[r2SCAN meta-GGA] Mg3Cu3In [R-3m, no. 166]: E_form = -0.01 eV atom⁻¹
[DFT (PBEsol)] Hf4CB3 [Pm-3m]: E_form = -0.56 eV atom⁻¹
[PET-OMat-S (machine-learned potential)] LiHfIrGe [F-43m, no. 216]: E_form = -0.75 eV atom⁻¹
[HSE06 hybrid DFT] LaYRhGe [Amm2, no. 38]: E_form = -0.98 eV atom⁻¹
[r2SCAN meta-GGA] ordered Ta0.5Nb0.5Si2 [Cm, no. 8]: E_form = -0.04 eV atom⁻¹
[r2SCAN meta-GGA] ZrRu6P4 [P-6m2, no. 187]: E_form = -0.79 eV atom⁻¹
[r2SCAN+rVV10] In2S2Te [R3m, no. 160]: E_form = -0.60 eV atom⁻¹
[MS1] cubic hafnium(IV) nitride [I-43d, no. 220]: E_form = -1.61 eV atom⁻¹
[DFT (PBEsol)] Mg2CdPt3Zn2 [Immm, no. 71]: E_form = -0.56 eV atom⁻¹
[r2SCAN meta-GGA] Mg3BeH4F4 [C2, no. 5]: E_form = -1.82 eV atom⁻¹
[PBEsol+D3(BJ)] LiAuTe [P63mc]: E_form = -0.46 eV atom⁻¹
[LAK] Hf3As4 [I-43d, no. 220] (remark: doubtful: it includes the strain energy of another functional's geometry): E_form = -0.72 eV atom⁻¹
[SCAN] Ba2LaSbO6 [Fm-3m, no. 225] (remark: doubtful: it includes the strain energy of another functional's geometry): E_form = -2.94 eV atom⁻¹
[HSE06 hybrid DFT] Al5N2PAs2 [R3m]: E_form = -0.57 eV atom⁻¹
[HSE06 hybrid DFT] Sc2TiN3 [Immm, no. 71]: E_form = -2.00 eV atom⁻¹
[MS-PBEl] AuAlSe2 [R-3m, no. 166]: E_form = -0.53 eV atom⁻¹